Simulation summary

| formula | symmetry | system | functional | remark | energy of substitution [eV] |
|---|---|---|---|---|---|
| MoBiF6 | R-3 | Pb substituting for Bi, 1 in 4 | AM05 | doubtful: it includes the strain energy of another functional's geometry | -0.86 |